DFT results

Cr₃P₄O₁₄ (space group P1̄, #2) by r²SCAN+U (remark: without LO-TO splitting) → highest Γ-point phonon frequency 1298 cm-1
Cs4HF3 (space group Pm-3m) by r²SCAN+rVV10 (remark: without LO-TO splitting) → highest Γ-point phonon frequency 562 cm-1
HgCuAgSiS₄ (space group I4̄, #82) by r2SCAN meta-GGA (remark: without LO-TO splitting) → highest Γ-point phonon frequency 495 cm-1
K3Sn(HF2)F6 (space group C2/c) by r2SCAN meta-GGA (remark: has imaginary modes; without LO-TO splitting) → highest Γ-point phonon frequency 1553 cm-1
MoWTe₄ (space group Cmm2, #35) by r²SCAN+rVV10 (remark: without LO-TO splitting) → highest Γ-point phonon frequency 283 cm-1
AgAsSe₃F₆ (space group C2/m, #12) by r²SCAN+rVV10 (remark: without LO-TO splitting) → highest Γ-point phonon frequency 695 cm-1
BeO (space group F-43m) by r2SCAN meta-GGA (remark: without LO-TO splitting) → highest Γ-point phonon frequency 727 cm-1 [measured: BeO (bromellite, P63mc): highest zone-centre phonon 1097 cm⁻¹ (Raman)]
GaNiHf (space group P6̄2m, #189) by r2SCAN meta-GGA (remark: has imaginary modes; without LO-TO splitting) → highest Γ-point phonon frequency 245 cm-1
InBiS₃ (space group P2₁/m, #11) by r²SCAN+rVV10 (remark: without LO-TO splitting) → highest Γ-point phonon frequency 309 cm-1
AgCoS2 (space group R-3m) by r2SCAN meta-GGA (remark: without LO-TO splitting) → highest Γ-point phonon frequency 407 cm-1
MgCu₂SiSe₂S₂ (space group Fmm2, #42) by r2SCAN meta-GGA (remark: without LO-TO splitting) → highest Γ-point phonon frequency 467 cm-1
moganite-type AlPO₄ (space group P2/c, #13) by r2SCAN meta-GGA (remark: without LO-TO splitting) → highest Γ-point phonon frequency 1243 cm-1
PtBaGe (space group P2₁3, #198) by r2SCAN meta-GGA (remark: without LO-TO splitting) → highest Γ-point phonon frequency 231 cm-1
VAlGd₃S₇ (space group P6₃, #173) by r2SCAN meta-GGA (remark: without LO-TO splitting) → highest Γ-point phonon frequency 480 cm-1
Ca₂CrO₇P (space group Cm, #8) by r²SCAN+U (remark: without LO-TO splitting) → highest Γ-point phonon frequency 1064 cm-1
perovskite CoTlF₃ by r²SCAN+U (remark: without LO-TO splitting) → highest Γ-point phonon frequency 378 cm-1